First-principles data

With rev-vdW-DF2//r2SCAN+rVV10, we obtain for the reaction SiH4 → SiH3* + H* (dissociative adsorption) on bare Ni(111) (0.83 nm² cell) (remark: not checked against measurements) a reaction energy (from the separated reactants to the product) of -2.11 eV.
Calculations on CH3C(CH)C(CH)CH3* → CH3C(C)C(CH)CH3* + H* on Al/Ru-terminated RuAl(110) with optB88-vdW//rev-vdW-DF2 (remark: not checked against measurements) yield a reaction energy (each species adsorbed separately) of -0.40 eV.